DFT results

When silicon dangling bond with two Si neighbors and one O neighbor, near the interface between Si(001) and HfO₂ (0.4 Å into the Si from interface 1, the upper (001) face of Si against HfO2, total charge 0, reaction: Si• + H2S → Si-SH + H) is calculated with r²SCAN (remark: one path at one site in one model; the bonds that change differ from those named; the released atom ends up bonded, not free; not checked against measurements), the reverse barrier is 0.39 eV.